Calculated properties

I-42d CdSnAs2(110) with a Fd-3m LaMg2(110) overlayer by r2SCAN+rVV10 (remark: this method failed a lab check: work of separation) => work of interfacial separation 2.21 J/m2
I4/mmm Li2CN2(101) with a P4/nmm LaOF(101) overlayer by r2SCAN+rVV10 => work of interfacial separation 0.719 J/m2, minimum atom–atom distance between film and substrate 1.85 angstrom, interface dipole 0.147 eV